Computed values

Calculations on orthorhombic La$_{3}$AlTe$_{6}$ in Cmc2$_{1}$, orthorhombic with r²SCAN+rVV10 and r²SCAN yield a mean longitudinal polar phonon of 21 meV.

Calculations on BaBi2SnS6 in R3 with r²SCAN+rVV10 and r²SCAN yield a mean longitudinal polar phonon of 29 meV.

Calculations on tetragonal BaGaAlS$_{4}$ in P4/nbm, tetragonal with r²SCAN+rVV10 and r²SCAN yield a mean longitudinal polar phonon of 33 meV.

With r²SCAN+rVV10 and r²SCAN, we obtain for orthorhombic CsTmZnSe$_{3}$ in Cmcm, orthorhombic a mean longitudinal polar phonon of 21 meV.

Calculations on monoclinic GaAl$_{2}$N$_{3}$ in Cm, monoclinic with r²SCAN yield a mean longitudinal polar phonon of 105 meV.

With r²SCAN, we obtain for orthorhombic KGeON in Pca2$_{1}$, orthorhombic a mean longitudinal polar phonon of 53 meV.

Calculations on YAuO2 in R-3m with r²SCAN yield a mean longitudinal polar phonon of 50 meV.

Calculations on cubic Tl$_{2}$Pt$_{2}$O$_{7}$ in Fd$\bar{3}$m, cubic with r²SCAN yield a mean longitudinal polar phonon of 30 meV.

Calculations on monoclinic Ba$_{5}$SnTe$_{6}$ in C2/m, monoclinic with r²SCAN+rVV10 and r²SCAN yield a mean longitudinal polar phonon of 13 meV.

With r²SCAN, we obtain for GeRuS in Pmn21 a mean longitudinal polar phonon of 31 meV.

With r²SCAN+rVV10 and r²SCAN, we obtain for monoclinic Sr$_{2}$AlGeAs in P2$_{1}$/m, monoclinic a mean longitudinal polar phonon of 21 meV.

Calculations on tetragonal BaIn$_{2}$Te$_{4}$ in P4/nbm, tetragonal with r²SCAN+rVV10 and r²SCAN yield a mean longitudinal polar phonon of 18 meV.